Relaxed structures from a DFT study of an O vacancy holding one H in amorphous In-Si oxide (In:Si = 14:1)

They can include metastable forms and reference structures, such as a clean host or a free molecule. Learned potentials proposed many of the starting structures, and made any amorphous part.

A periodic cell (In56O92Si4), relaxed in r2SCAN:
152
Lattice="12.5708 0 0 0 12.5708 0 0 0 12.5708" pbc="T T T"
O 10.684 5.351 0.192
In 8.466 4.984 0.276
O 11.216 7.909 0.311
O 12.216 10.5 0.279
O 1.31 0.413 0.438
O 5.107 0.992 0.681
In 5.047 3.184 0.936
In 2.657 6.339 0.902
O 1.684 4.478 0.985
O 7.985 0.866 1.15
Si 10.884 6.616 1.224
In 3.254 0.026 1.3
O 6.398 7.251 1.318
O 4.245 10.642 1.27
In 11.8 1.25 1.371
In 6.418 12.078 1.421
O 4.485 5.348 1.623
O 2.102 8.233 1.593
O 3.219 2.354 1.714
O 9.366 6.793 1.791
In 8.289 8.665 1.808
O 8.573 4.232 2.159
O 12.099 6.276 2.191
In 11.761 10.35 2.249
Si 5.511 6.374 2.393
O 6.961 10.162 2.404
In 8.185 2.23 2.741
O 0.452 2.312 2.713
O 6.096 2.727 2.69
O 9.967 9.556 2.718
O 10.286 2.028 2.793
In 4.926 9.563 2.877
In 2.167 3.55 3.019
O 11.854 12.303 2.952
O 4.572 7.442 3.193
Si 1.92 8.58 3.161
O 2.644 12.381 3.242
O 5.529 12.06 3.407
O 6.397 5.616 3.538
O 0.475 9.284 3.504
In 8.588 5.624 3.72
O 3.036 9.551 3.82
In 11.495 3.304 3.891
O 8.191 7.749 3.914
O 1.85 7.146 3.993
O 8.396 0.217 4.055
In 0.922 0.611 4.113
O 3.668 4.454 4.226
In 12.477 6.335 4.177
In 4.113 0.603 4.496
In 5.691 3.768 4.451
O 0.759 4.431 4.477
O 10.605 5.126 4.503
In 7.108 11.07 4.508
In 10.421 0.098 4.682
In 9.883 8.949 4.7
O 2.389 2.022 4.823
O 7.904 3.207 4.858
O 5.608 9.549 4.923
In 3.541 6.415 4.982
O 10.994 10.691 5.147
O 11.805 1.703 5.224
O 11.448 7.674 5.369
O 5.412 1.881 5.494
In 6.893 7.825 5.61
O 8.262 9.723 5.728
In 0.283 9.861 5.667
In 7.594 1.276 5.76
O 0.968 11.878 5.779
O 8.298 5.975 5.933
In 3.782 9.941 5.856
In 2.039 3.629 6.123
O 5.014 7.121 6.234
O 3.778 12.049 6.308
O 6.736 12.056 6.32
O 2.073 8.988 6.402
In 10.415 6.077 6.525
O 9.563 0.944 6.594
O 5.814 4.31 6.601
O 2.873 5.392 6.738
In 7.943 4.083 6.88
In 11.178 2.204 7.229
In 1.991 0.31 7.338
O 10.075 4.109 7.387
In 5.178 2.396 7.546
O 0.358 3.58 7.496
O 2.929 2.259 7.578
O 9.754 7.816 7.611
O 7.015 8.261 7.691
O 12.371 9.566 7.725
O 7.344 2.076 7.777
In 4.66 5.696 7.836
In 8.565 9.794 7.831
O 12.236 6.054 7.934
In 5.389 11.793 7.859
O 4.289 10.008 8.037
O 12.556 0.858 8.052
O 9.901 11.304 8.265
In 11.945 11.464 8.406
In 2.048 9.3 8.488
Si 0.315 4.734 8.638
In 8.672 0.411 8.675
O 3.489 7.482 8.738
In 11.506 7.932 8.829
O 1.728 11.38 8.824
In 5.343 8.46 8.932
O 7.152 11.24 8.874
O 4.722 0.836 8.993
O 7.937 4.736 8.95
In 8.118 6.898 9.031
O 4.809 3.882 9.1
O 10.218 1.998 9.323
O 1.812 4.816 9.378
O 5.984 6.468 9.526
In 2.95 2.914 9.606
In 9.896 4.237 9.664
O 0.891 8.001 9.693
O 8.415 8.875 9.836
O 10.11 6.448 9.902
O 12.006 4.217 9.96
In 6.617 3.781 10.3
In 2.4 6.662 10.274
O 1.504 1.657 10.448
O 12.095 12.047 10.433
In 11.936 1.625 10.51
O 11.194 9.271 10.54
O 6.927 1.768 10.693
O 8.886 12.136 10.758
In 7.494 10.438 10.893
O 5.644 8.931 10.979
In 1.549 11.914 10.987
In 5.155 0.764 11.119
O 2.163 9.793 11.258
O 8.917 3.506 11.408
In 9.652 8.012 11.392
O 3.846 2.746 11.534
O 3.506 12.126 11.547
O 8.012 6.656 11.646
In 10.582 11.148 11.638
O 3.823 6.764 11.793
In 5.9 6.776 11.755
In 0.377 8.738 11.794
In 8.684 1.403 11.857
O 1.049 6.598 11.945
In 4.184 10.14 11.853
O 6.104 11.492 11.921
O 6.298 4.526 12.232
In 12.56 4.805 12.159
O 10.672 0.716 12.311
O 12.411 2.756 12.324
In 1.965 2.408 12.546
O 8.842 9.697 12.492

A periodic cell (HIn56O91Si4, charge +1), relaxed in r2SCAN:
152
Lattice="12.5708 0 0 0 12.5708 0 0 0 12.5708" pbc="T T T"
In 8.62 4.952 0.248
O 11.186 7.82 0.209
O 10.381 0.43 0.294
O 1.187 0.343 0.449
O 10.979 5.175 0.397
O 12.208 10.407 0.356
In 5.208 3.371 0.909
O 7.577 1.301 1.051
In 2.62 6.128 1.068
Si 10.944 6.585 1.189
O 4.217 10.498 1.23
In 11.901 1.304 1.292
In 3.038 12.262 1.315
O 6.508 7.383 1.373
O 3.32 2.412 1.459
O 4.734 5.423 1.486
O 2.218 8.334 1.584
In 6.666 12.116 1.629
In 8.337 8.64 1.837
O 9.49 6.75 1.851
H 0.429 6.182 1.951
O 8.557 4.288 2.172
O 12.168 6.545 2.33
In 11.774 10.471 2.347
Si 5.622 6.447 2.399
O 7.055 10.2 2.505
O 0.451 2.542 2.561
O 5.989 2.694 2.7
O 10.025 9.527 2.695
In 8.149 2.345 2.789
In 2.259 3.648 2.878
In 4.996 9.629 2.941
O 11.958 12.444 2.941
O 10.239 2.03 2.969
O 4.612 7.481 3.153
Si 1.962 8.682 3.159
O 5.442 12.022 3.349
O 2.593 12.407 3.255
O 0.545 9.412 3.533
O 6.438 5.668 3.572
In 8.606 5.677 3.741
O 8.242 0.231 3.91
In 11.532 3.412 3.868
O 8.217 7.795 3.948
O 3.101 9.6 3.865
O 1.855 7.25 3.993
O 3.751 4.524 4.088
In 0.93 0.737 4.16
O 0.786 4.529 4.44
In 10.391 0.3 4.475
In 4.09 0.603 4.502
In 5.683 3.795 4.461
O 10.624 5.235 4.514
In 12.553 6.433 4.473
O 2.467 2.149 4.645
In 7.133 11.072 4.601
In 9.886 9.059 4.707
O 7.822 3.28 4.855
In 3.587 6.443 4.868
O 5.638 9.589 4.981
O 11.011 10.838 4.978
O 11.946 1.837 5.195
O 5.389 1.876 5.494
O 11.402 7.795 5.453
In 7.567 1.304 5.74
In 6.902 7.862 5.679
In 0.255 10.043 5.71
O 8.278 9.732 5.812
O 0.992 12.021 5.839
In 3.783 9.844 5.925
In 2.012 3.652 6.047
O 8.208 6.019 5.975
O 4.936 7.246 6.221
O 9.583 1.085 6.286
O 3.766 12.02 6.305
O 6.798 12.06 6.401
In 10.278 6.161 6.543
O 1.98 9.059 6.462
O 5.725 4.368 6.613
O 2.852 5.443 6.582
In 7.845 4.12 6.933
In 11.096 2.236 7.136
O 0.251 3.647 7.314
O 9.973 4.164 7.386
In 1.986 0.332 7.463
In 5.081 2.442 7.528
O 2.85 2.324 7.566
O 7.276 2.115 7.712
O 9.654 7.888 7.685
In 4.548 5.814 7.801
O 12.12 6.157 7.766
O 6.925 8.313 7.765
O 12.266 9.697 7.762
In 5.334 11.77 7.828
In 8.447 9.882 7.94
O 12.476 0.899 8.118
O 4.233 9.977 8.089
O 9.7 11.521 8.206
Si 0.227 4.832 8.416
In 2.015 9.297 8.546
In 11.737 11.511 8.561
In 11.456 7.986 8.807
In 8.436 0.529 8.905
O 4.705 0.834 8.94
O 3.472 7.468 8.913
O 1.729 11.386 8.909
O 7.814 4.705 9.049
O 1.735 5.029 9.012
O 4.681 3.997 9.063
In 8.066 6.909 9.084
In 5.324 8.537 9.129
O 6.965 11.278 9.069
O 10.182 2.01 9.245
In 2.819 3.223 9.61
In 9.807 4.191 9.633
O 5.969 6.556 9.664
O 0.842 7.974 9.725
O 11.991 4.226 9.761
O 10.083 6.437 9.903
O 8.281 8.932 9.912
In 12.095 1.698 10.178
O 1.701 1.583 10.278
In 6.412 3.658 10.346
O 7.199 1.662 10.433
In 2.338 6.549 10.394
O 11.146 9.364 10.513
O 12.08 12.158 10.56
O 8.907 12.084 10.844
In 5.306 0.677 10.972
In 1.636 11.927 10.988
In 7.376 10.481 11.088
O 5.603 9.022 11.195
O 2.095 9.843 11.311
In 9.614 8.099 11.36
O 4.742 2.633 11.519
O 9.176 3.437 11.512
O 2.212 4.179 11.51
In 0.087 4.656 11.803
O 8.12 6.701 11.768
In 5.995 6.777 11.841
In 0.296 8.729 11.777
In 10.578 11.172 11.797
O 3.477 0.056 11.858
In 8.763 1.381 11.921
O 3.786 7.058 12.002
O 12.423 2.595 12.125
O 0.998 6.594 12.051
O 6.501 4.629 12.201
O 6.247 11.833 12.189
In 2.144 2.171 12.325
In 3.767 9.186 12.316
O 8.806 9.712 12.568

A periodic cell (HIn56O91Si4, charge +1), relaxed in HSE06:
152
Lattice="12.5708 0 0 0 12.5708 0 0 0 12.5708" pbc="T T T"
O 10.449 0.477 0.202
O 11.202 7.822 0.221
In 8.673 4.911 0.26
O 1.194 0.346 0.434
O 11 5.193 0.419
O 12.164 10.399 0.355
In 5.195 3.426 0.898
In 2.626 6.178 1.048
O 7.678 1.232 1.107
Si 10.972 6.599 1.215
O 4.186 10.46 1.227
In 11.92 1.295 1.288
In 3.006 12.194 1.289
O 3.299 2.53 1.422
O 4.78 5.489 1.408
O 6.477 7.476 1.423
O 2.164 8.326 1.615
In 6.681 12.105 1.648
In 8.362 8.65 1.835
H 0.465 6.149 1.965
O 9.579 6.803 1.97
O 8.623 4.298 2.195
O 12.215 6.539 2.329
In 11.759 10.462 2.338
Si 5.624 6.467 2.405
O 7.045 10.191 2.506
O 0.44 2.532 2.57
O 6.026 2.725 2.645
O 9.985 9.607 2.741
In 8.162 2.363 2.799
In 2.241 3.669 2.873
In 4.996 9.602 2.924
O 11.951 12.43 2.941
O 10.234 2.009 2.996
O 4.583 7.466 3.156
Si 1.94 8.689 3.181
O 2.599 12.472 3.213
O 5.435 12.007 3.344
O 6.46 5.664 3.539
O 0.535 9.45 3.549
In 8.632 5.716 3.733
O 8.238 0.189 3.946
In 11.516 3.401 3.872
O 3.098 9.609 3.853
O 3.804 4.542 3.968
O 8.21 7.81 3.978
In 0.926 0.77 4.128
O 1.823 7.286 4.054
In 5.685 3.769 4.433
O 0.772 4.529 4.419
In 10.383 0.294 4.474
In 4.082 0.569 4.51
O 10.625 5.208 4.531
In 12.526 6.425 4.464
O 2.461 2.165 4.64
In 7.113 11.044 4.61
In 9.874 9.076 4.735
In 3.566 6.407 4.812
O 7.792 3.227 4.862
O 5.625 9.553 4.97
O 10.997 10.849 5.037
O 11.956 1.853 5.205
O 11.352 7.757 5.443
O 5.363 1.861 5.476
In 7.56 1.26 5.745
In 6.888 7.833 5.681
In 0.266 10.111 5.7
O 8.258 9.721 5.843
O 1.014 12.066 5.804
In 3.787 9.839 5.907
In 1.924 3.603 6.048
O 8.21 5.994 5.976
O 4.937 7.161 6.167
O 9.589 1.091 6.266
O 3.76 11.99 6.31
O 6.73 12.041 6.388
O 2.815 5.375 6.489
O 1.97 9.12 6.459
O 5.718 4.318 6.594
In 10.262 6.154 6.555
In 7.836 4.091 6.919
In 11.076 2.231 7.141
O 0.205 3.658 7.328
In 1.968 0.337 7.45
O 9.956 4.156 7.392
In 5.077 2.404 7.515
O 2.829 2.306 7.564
O 7.271 2.079 7.7
In 4.477 5.731 7.698
O 9.681 7.893 7.71
O 12.085 6.171 7.801
O 6.92 8.25 7.77
O 12.282 9.774 7.766
In 5.307 11.725 7.851
In 8.415 9.863 7.96
O 12.462 0.892 8.116
O 4.242 9.897 8.087
O 9.637 11.527 8.211
Si 0.193 4.841 8.433
In 2.014 9.383 8.515
In 11.651 11.558 8.531
In 11.493 8.033 8.782
In 8.389 0.527 8.932
O 4.741 0.817 8.941
O 3.576 7.3 8.882
O 1.845 11.435 8.918
O 4.659 3.98 9.034
O 7.794 4.665 9.027
O 1.713 5.037 8.983
In 8.081 6.897 9.07
In 5.336 8.447 9.15
O 6.958 11.267 9.07
O 10.194 1.998 9.25
In 2.783 3.234 9.58
In 9.784 4.171 9.631
O 0.921 8.033 9.67
O 11.971 4.247 9.779
O 6.106 6.576 9.835
O 9.995 6.395 9.929
O 8.283 8.928 9.925
In 12.076 1.68 10.212
O 1.683 1.595 10.281
In 6.385 3.687 10.339
O 7.205 1.684 10.446
In 2.356 6.551 10.363
O 11.165 9.306 10.509
O 12.084 12.128 10.523
O 8.899 12.085 10.853
In 5.312 0.699 10.985
In 1.65 11.957 10.966
In 7.37 10.484 11.095
O 5.595 9.083 11.162
In 9.619 8.086 11.365
O 2.073 9.891 11.366
O 4.777 2.654 11.522
O 9.227 3.417 11.525
O 2.205 4.178 11.459
In 0.096 4.666 11.803
In 0.305 8.736 11.776
In 10.571 11.175 11.789
O 3.48 0.087 11.868
In 8.76 1.38 11.931
In 6.054 6.773 11.931
O 0.995 6.611 11.978
O 8.187 6.76 12.038
O 3.786 7.104 11.987
O 12.449 2.609 12.13
O 6.562 4.616 12.2
O 6.255 11.858 12.202
In 2.148 2.185 12.317
In 3.791 9.213 12.257
O 8.828 9.732 12.56

A periodic cell (HIn56O91Si4, charge +1), relaxed in r2SCAN:
152
Lattice="12.5708 0 0 0 12.5708 0 0 0 12.5708" pbc="T T T"
O 11.175 7.809 0.142
In 8.638 4.984 0.228
O 10.349 0.393 0.296
O 10.937 5.177 0.321
O 12.204 10.398 0.315
O 1.21 0.318 0.415
In 5.222 3.345 0.908
O 7.535 1.316 1.025
In 2.342 6.162 1.136
In 11.927 1.228 1.234
Si 11.02 6.576 1.178
O 4.203 10.453 1.193
O 6.526 7.352 1.331
In 3.043 12.212 1.287
O 3.306 2.429 1.441
O 4.734 5.373 1.624
O 2.213 8.328 1.566
In 6.699 12.097 1.618
O 9.49 6.736 1.76
In 8.364 8.629 1.813
O 8.533 4.271 2.14
O 12.244 6.554 2.196
In 11.779 10.43 2.3
Si 5.67 6.469 2.406
O 0.388 2.47 2.547
O 7.056 10.174 2.481
O 5.977 2.694 2.729
O 10.002 9.573 2.695
In 8.144 2.331 2.771
In 2.116 3.648 2.779
In 4.998 9.636 2.921
O 11.967 12.397 2.92
O 10.208 1.976 2.984
H 4.175 4.906 2.951
Si 1.958 8.676 3.141
O 4.662 7.496 3.172
O 2.607 12.415 3.226
O 5.431 12.003 3.312
O 0.541 9.399 3.514
O 6.477 5.69 3.596
In 8.647 5.688 3.682
O 3.093 9.609 3.828
O 8.225 0.186 3.878
In 11.497 3.367 3.854
O 3.849 4.63 3.871
O 8.237 7.788 3.916
O 1.873 7.243 3.969
In 0.94 0.723 4.13
In 12.491 6.422 4.204
In 10.392 0.252 4.438
In 4.105 0.643 4.443
O 0.773 4.507 4.4
O 2.485 2.211 4.547
In 5.777 3.795 4.501
O 10.61 5.189 4.467
In 7.131 11.034 4.586
In 9.9 9.04 4.699
O 7.865 3.236 4.854
In 3.57 6.528 4.91
O 5.62 9.571 4.976
O 11.009 10.817 5.008
O 11.982 1.822 5.194
O 11.413 7.74 5.374
O 5.396 1.879 5.477
In 7.584 1.264 5.723
In 6.92 7.83 5.659
In 0.261 10.009 5.685
O 8.274 9.7 5.792
O 1.036 11.983 5.792
In 3.755 9.929 5.88
In 1.901 3.587 6.029
O 8.234 5.996 5.95
O 9.599 1.041 6.245
O 4.976 7.19 6.244
O 3.781 12.059 6.274
O 2.005 9.024 6.417
O 6.792 12.034 6.377
O 2.978 5.276 6.469
In 10.313 6.148 6.491
O 5.772 4.33 6.609
In 7.889 4.093 6.927
In 11.085 2.189 7.125
O 0.22 3.609 7.33
O 9.995 4.142 7.37
In 1.976 0.285 7.453
O 2.83 2.278 7.511
In 5.09 2.403 7.516
O 9.668 7.878 7.644
O 7.296 2.073 7.694
O 12.112 6.138 7.746
O 6.936 8.285 7.749
O 12.292 9.652 7.736
In 4.581 5.755 7.802
In 5.339 11.75 7.814
In 8.46 9.847 7.92
O 4.226 9.964 8.045
O 12.466 0.841 8.093
O 9.699 11.494 8.194
Si 0.209 4.822 8.408
In 2.007 9.235 8.51
In 11.732 11.449 8.562
In 11.452 7.954 8.787
In 8.431 0.499 8.897
O 4.7 0.809 8.925
O 1.742 5.028 8.927
O 3.45 7.431 8.887
O 1.726 11.33 8.888
O 4.674 3.934 9.049
O 7.811 4.675 9.036
In 8.057 6.88 9.072
In 5.304 8.505 9.071
O 6.962 11.256 9.054
O 10.187 1.989 9.232
In 2.766 3.198 9.517
In 9.81 4.175 9.624
O 5.932 6.509 9.602
O 0.838 7.927 9.715
O 11.995 4.22 9.759
O 10.079 6.418 9.864
O 8.28 8.912 9.89
O 1.706 1.532 10.224
In 12.102 1.66 10.151
O 7.19 1.64 10.415
In 6.414 3.639 10.355
In 2.351 6.486 10.395
O 11.135 9.363 10.462
O 12.076 12.129 10.548
O 8.892 12.074 10.83
In 5.318 0.648 10.957
In 1.635 11.882 10.965
O 5.577 8.975 11.149
In 7.361 10.447 11.065
In 9.608 8.069 11.335
O 2.086 9.809 11.306
O 2.182 4.134 11.411
O 4.751 2.593 11.539
O 9.118 3.431 11.487
O 8.079 6.674 11.662
In 0.277 8.705 11.737
O 3.478 0.046 11.831
In 0.065 4.607 11.814
In 5.962 6.757 11.794
In 10.555 11.145 11.772
In 8.753 1.373 11.909
O 0.989 6.552 12.02
O 3.764 6.992 12.033
O 12.428 2.541 12.095
O 6.464 4.635 12.204
O 6.25 11.8 12.182
In 2.23 2.131 12.252
In 3.748 9.114 12.303
O 8.802 9.694 12.539

A periodic cell (HIn56O91Si4, charge +1), relaxed in HSE06:
152
Lattice="12.5708 0 0 0 12.5708 0 0 0 12.5708" pbc="T T T"
O 11.175 7.781 0.103
O 10.409 0.441 0.224
In 8.638 4.983 0.228
O 10.96 5.167 0.329
O 12.142 10.375 0.345
O 1.216 0.307 0.402
In 5.192 3.387 0.905
O 7.614 1.238 1.068
In 2.318 6.179 1.132
In 11.957 1.222 1.228
Si 11.021 6.575 1.165
O 4.191 10.416 1.194
O 6.519 7.36 1.335
In 3.005 12.135 1.267
O 3.28 2.521 1.42
O 4.731 5.392 1.623
O 2.207 8.308 1.608
In 6.684 12.073 1.614
O 9.493 6.743 1.746
In 8.368 8.631 1.819
O 8.559 4.27 2.136
O 12.23 6.591 2.198
In 11.765 10.429 2.332
Si 5.677 6.468 2.41
O 7.044 10.164 2.482
O 0.375 2.478 2.552
O 6 2.719 2.691
O 9.994 9.57 2.716
In 8.147 2.336 2.773
In 2.095 3.678 2.775
In 5.001 9.613 2.922
O 11.969 12.402 2.92
O 10.194 1.969 3.022
H 4.175 4.915 2.95
O 4.678 7.488 3.194
Si 1.957 8.673 3.173
O 2.613 12.473 3.189
O 5.43 11.997 3.308
O 0.55 9.422 3.533
O 6.494 5.67 3.577
In 8.659 5.694 3.668
O 3.1 9.619 3.827
O 8.235 0.16 3.923
In 11.486 3.359 3.864
O 3.861 4.628 3.863
O 8.241 7.778 3.925
O 1.865 7.263 4.033
In 0.941 0.756 4.114
In 12.479 6.415 4.194
In 10.39 0.261 4.446
In 4.102 0.634 4.442
O 0.763 4.512 4.402
O 2.475 2.226 4.55
In 5.783 3.776 4.488
O 10.601 5.17 4.461
In 7.122 11.027 4.59
In 9.899 9.04 4.714
O 7.847 3.202 4.862
In 3.576 6.504 4.91
O 5.62 9.559 4.973
O 11.014 10.819 5.001
O 11.987 1.835 5.204
O 11.374 7.7 5.357
O 5.381 1.875 5.468
In 7.596 1.243 5.736
In 6.926 7.817 5.66
In 0.274 10.072 5.684
O 8.27 9.695 5.795
O 1.049 12.026 5.772
In 3.768 9.953 5.868
In 1.889 3.585 6.031
O 8.24 5.98 5.956
O 9.617 1.048 6.249
O 4.999 7.139 6.23
O 3.781 12.062 6.27
O 2.006 9.09 6.412
O 6.761 12.032 6.366
O 2.99 5.252 6.468
In 10.302 6.145 6.497
O 5.779 4.301 6.607
In 7.888 4.077 6.925
In 11.09 2.189 7.138
O 0.218 3.62 7.345
In 1.97 0.287 7.448
O 9.988 4.136 7.378
O 2.82 2.269 7.518
In 5.091 2.392 7.509
O 9.687 7.901 7.642
O 7.298 2.052 7.693
O 6.947 8.257 7.748
O 12.292 9.701 7.73
In 4.593 5.729 7.79
O 12.093 6.148 7.762
In 5.342 11.743 7.82
In 8.453 9.828 7.924
O 4.264 9.947 8.017
O 12.462 0.824 8.1
O 9.662 11.494 8.205
Si 0.191 4.833 8.42
In 2.021 9.256 8.483
In 11.68 11.467 8.552
In 11.455 7.981 8.776
In 8.411 0.493 8.923
O 4.737 0.804 8.926
O 1.722 5.048 8.938
O 3.457 7.43 8.872
O 1.821 11.337 8.887
O 4.665 3.916 9.044
O 7.802 4.655 9.036
In 8.05 6.868 9.077
In 5.311 8.486 9.058
O 6.966 11.254 9.056
O 10.208 1.985 9.248
In 2.741 3.211 9.501
In 9.8 4.17 9.626
O 5.936 6.505 9.605
O 0.852 7.985 9.7
O 11.979 4.245 9.769
O 10.04 6.416 9.845
O 8.264 8.905 9.89
O 1.706 1.532 10.225
In 12.1 1.634 10.177
O 7.202 1.639 10.43
In 6.407 3.632 10.361
In 2.344 6.521 10.375
O 11.121 9.352 10.459
O 12.097 12.098 10.528
O 8.891 12.069 10.849
In 1.665 11.897 10.932
In 5.322 0.651 10.964
O 5.568 8.976 11.124
In 7.362 10.446 11.062
In 9.594 8.066 11.329
O 2.179 4.111 11.391
O 2.064 9.842 11.386
O 9.112 3.435 11.491
O 4.792 2.585 11.555
O 8.078 6.673 11.683
In 0.258 8.725 11.732
O 3.482 0.058 11.845
In 0.08 4.603 11.809
In 5.965 6.756 11.793
In 10.557 11.153 11.772
In 8.758 1.378 11.921
O 0.995 6.558 11.99
O 3.762 7.006 12.016
O 12.451 2.541 12.09
O 6.457 4.646 12.193
O 6.243 11.794 12.177
In 2.235 2.125 12.251
In 3.759 9.11 12.277
O 8.791 9.682 12.537

A periodic cell (HIn56O91Si4, charge +1), relaxed in r2SCAN:
152
Lattice="12.5708 0 0 0 12.5708 0 0 0 12.5708" pbc="T T T"
O 10.658 5.409 0.036
In 0.098 4.83 0.11
O 12.094 10.633 0.236
In 8.464 4.974 0.256
O 11.172 7.962 0.406
O 1.182 0.371 0.459
In 5.058 3.362 0.889
In 2.875 6.358 0.854
O 7.691 0.952 1.056
O 1.987 4.392 1.075
H 3.506 7.995 1.145
Si 10.826 6.588 1.169
O 6.411 7.274 1.344
In 11.798 1.14 1.372
O 4.32 10.727 1.353
In 6.413 11.949 1.476
In 2.95 12.379 1.454
O 3.398 2.02 1.636
O 1.235 8.941 1.584
O 4.611 5.311 1.666
O 9.362 6.748 1.835
In 8.309 8.655 1.857
O 8.604 4.189 2.126
O 12.05 6.007 2.059
In 11.856 10.22 2.209
Si 5.624 6.339 2.434
O 6.911 10.118 2.457
O 6.043 2.703 2.588
O 10.279 1.971 2.735
O 0.491 2.229 2.688
In 8.163 2.208 2.709
O 9.999 9.564 2.762
In 4.886 9.39 2.853
In 2.262 3.382 2.999
O 11.85 12.204 3
Si 1.676 8.724 3.123
O 4.704 7.344 3.328
O 2.539 12.231 3.416
O 5.559 12.218 3.371
O 6.505 5.532 3.53
O 1.818 7.124 3.613
In 8.644 5.595 3.724
O 2.979 9.464 3.74
In 11.504 3.254 3.834
O 0.335 9.324 3.85
O 8.18 7.74 3.922
O 8.366 0.213 4.017
In 12.469 6.279 4.08
In 0.839 0.574 4.227
O 3.67 4.424 4.194
In 5.689 3.741 4.412
O 0.787 4.398 4.374
In 4.086 0.588 4.512
O 10.62 5.059 4.47
In 7.059 11.072 4.507
In 10.374 0.032 4.682
In 9.885 8.948 4.741
O 2.39 2 4.789
O 7.866 3.191 4.817
In 3.465 6.44 4.891
O 5.53 9.598 4.891
O 11.747 1.676 5.207
O 11.407 7.559 5.323
O 10.881 10.698 5.401
O 5.39 1.884 5.476
In 6.858 7.837 5.599
In 7.581 1.281 5.748
O 8.21 9.722 5.716
In 0.221 9.914 5.839
In 3.719 9.909 5.848
O 8.312 5.986 5.944
O 0.873 11.935 5.969
In 2.033 3.662 6.058
O 4.948 7.167 6.196
O 3.74 12.033 6.303
O 6.722 12.065 6.308
In 10.425 6.077 6.538
O 2.033 8.983 6.456
O 9.529 0.928 6.593
O 5.778 4.339 6.576
O 2.824 5.456 6.659
In 7.912 4.103 6.861
In 11.132 2.224 7.215
O 0.322 3.636 7.329
In 2.026 0.36 7.432
O 10.04 4.108 7.361
In 5.147 2.435 7.511
O 2.913 2.328 7.561
O 9.778 7.878 7.607
O 6.988 8.311 7.671
O 7.288 2.098 7.76
In 4.614 5.752 7.789
In 8.566 9.822 7.824
In 5.367 11.774 7.814
O 12.394 9.61 7.885
O 12.197 6.064 8
O 4.26 10.011 8.045
O 12.563 0.982 8.134
O 9.881 11.322 8.368
In 11.926 11.57 8.393
Si 0.265 4.678 8.575
In 2.034 9.306 8.562
In 8.642 0.439 8.683
O 3.443 7.499 8.785
O 4.614 0.813 8.927
O 7.922 4.765 8.921
In 11.492 7.943 8.922
In 5.318 8.478 8.942
O 7.1 11.298 8.91
O 1.775 11.424 8.893
In 8.115 6.938 8.978
O 4.788 3.91 9.09
O 10.12 1.966 9.316
O 1.758 4.783 9.322
O 5.998 6.518 9.483
In 2.959 2.987 9.608
In 9.879 4.271 9.656
O 11.954 3.996 9.794
O 8.353 8.912 9.841
O 10.062 6.477 9.892
O 0.878 8.032 9.851
In 6.628 3.801 10.265
In 2.327 6.595 10.284
O 12.097 12.163 10.418
O 1.597 1.682 10.482
In 11.949 1.766 10.463
O 11.157 9.277 10.614
O 6.864 1.775 10.686
O 8.811 12.128 10.822
In 7.428 10.463 10.925
In 5.096 0.777 10.969
O 5.572 8.977 11.028
In 1.533 11.95 10.999
O 2.178 9.894 11.326
O 8.847 3.517 11.356
In 9.596 8.058 11.412
O 4.021 2.635 11.597
O 3.896 6.228 11.582
In 10.567 11.227 11.551
O 7.998 6.672 11.672
In 5.897 6.774 11.719
In 8.651 1.433 11.834
O 3.483 12.291 11.816
In 4.157 10.211 11.926
In 0.396 8.789 11.982
O 6.021 11.637 11.965
O 1.129 6.583 12.119
O 6.336 4.548 12.197
O 10.638 0.844 12.271
O 12.529 2.814 12.365
In 2.039 2.307 12.542
O 8.681 9.665 12.541
